Crystal & Symmetry & System & Functional & Remark & Electron band mass [m_0] \\
\hline
Hg1 Pb1 Se2 & - & 2D slab & r²SCAN & - & 0.07 \\
Bi2 Ge2 Se1 Te4 & Cm & +3% (001) biaxial strain, out-of-plane dimension fixed & r²SCAN & doubtful: the k-points may have missed a band edge, or a crossing of bands & 0.19 \\
rhombohedral aluminum carbide & R3̄m & +3.6% isotropic strain within the (112̄0) plane & GGA-PBE & doubtful & 0.32 \\
ordered Sn₀.₂Si₀.₈C & P3m1 & - & GGA-PBEsol & - & 0.40 \\
ordered CsPbCl₁.₅Br₁.₅ & P4̄m2 & +3% isotropic strain within the (001) plane & GGA-PBEsol & - & 0.27 \\
ordered Mg₀.₅Zn₀.₅Se & R3m & - & PBE+D3 & - & 0.13 \\
ordered LiCd₀.₅Zn₀.₅P & R3m & -3% strain applied along the [11̄00] axis & PBE+D3 & - & 0.10 \\
lithium aluminate & R3̄m & - & PBEsol+U+D3 & - & 0.47 \\